Within r²SCAN, trigonal Pb2(BO3)Br in P321, trigonal is found to have an effective mass of electrons of 0.88 mₑ.
Within r²SCAN+rVV10, tetragonal Rb2CuBr4 in P4/mmm, tetragonal is found to have an effective mass of electrons of 14.00 mₑ.
orthorhombic RbCdCrF6 in Imma, orthorhombic was studied in r²SCAN+U, where its effective mass of electrons equals 1.20 mₑ.
cubic Ba4SiAs4 in P-43n, cubic was studied in r²SCAN+rVV10, where its effective mass of electrons equals 1.80 mₑ.